Calculated properties

Ba2Sc2Ag2Te5Se (Amm2) by r2SCAN+D3(BJ)-ATM → electron effective mass m* 0.63 m_0